Task: estimate the DFT-r2SCAN result for O vacancy in the vicinity of the a-SiO2/a-Hf0.5Zr0.5O2 interface (site with 1 Si and 1 Zr neighbors in amorphous Hf0.5Zr0.5O2, 0.3 Å away from interface 1) (remark: one site in one model; a metastable level in HSE06; a lower structure may be missing; the same calculation in HSE06 missed its lab check).
Answer: (+2/+1) charge transition level above the a-Hf0.5Zr0.5O2 VBM 3.22 eV